First-principles data

| Compound | System | Method | Remark | Stable charge with the Fermi level at the VBM of GaN [e] | Stable charge with the Fermi level at the CBM of GaN [e] |
|---|---|---|---|---|---|
| vacant O site near the boundary between SiO2 and GaN(1-100) | d = 3.5 Å from interface 2 into a-SiO2, local coordination 2 × Si | r2SCAN | one site in one model; shallow levels aren't counted | 2 | 0.00 |